With GGA-PBE, we obtain for Pb3ZrTi2O9 (P4mm) a cell volume per atom of 14.4 Å3/atom.